Simulation summary

Compound  Space group  System  Method  Result
Ti2SSeTe2  P3m1  -3.6% biaxial strain in the (0001) plane  vdW-DF-C09  density of states within about 0.2 eV of the Fermi level 0.488 states/eV per atom; energy relative to the unstrained cell 23.65 meV/atom; mean in-plane stress, positive in tension -4.830 GPa
TaMoCN  Imm2  -  r2SCAN meta-GGA  density of states within about 0.2 eV of the Fermi level 0.047 states/eV per atom
YScCu2Ga2  P-3m1  -  vdW-DF3-opt1  density of states within about 0.2 eV of the Fermi level 0.490 states/eV per atom
BaNi2P2  I4/mmm  +1.2% biaxial strain in the (001) plane  GGA-PBEsol  density of states within about 0.2 eV of the Fermi level 0.717 states/eV per atom; energy relative to the unstrained cell 1.200 meV/atom; mean in-plane stress, positive in tension 1.168 GPa